Simulation summary

1. Ta-Fe-Cu compound Ta3Fe2Cu in P4/mmm: MACE-MPA-0 (machine-learned potential) (remark: without LO-TO splitting) highest-frequency Γ mode without LO–TO splitting 184 cm^-1
2. C6H8FNTe2 in P4_1: rVV10 (remark: without LO-TO splitting) highest-frequency Γ mode without LO–TO splitting 3264 cm^-1